First-principles data

Crystal, Symmetry, Functional, Result
monoclinic B2C4Mg3N4, C2/m, r2SCAN+rVV10, formation energy -0.1 eV atom⁻¹
monoclinic F12HIrNa8, C2/m, DFT-r2SCAN, net spin moment 0.0 μB/atom